PET-OMat-S (machine-learned potential) predicts that SbAsP<sub>6</sub> (#6) (remark: doubtful: it includes the strain energy of another functional's geometry) has a ΔE<sub>mix</sub> vs. R3m AsP<sub>3</sub> and R3m SbP<sub>3</sub> of 4.408 meV atom⁻¹.
DFT (r2SCAN) gives a Si-for-Sb substitution (site 1 of 3) in GaAl<sub>5</sub>As<sub>3</sub>Sb<sub>3</sub> (#25) (1/6 substitution) a substitution energy E<sub>sub</sub> of 1.16 eV.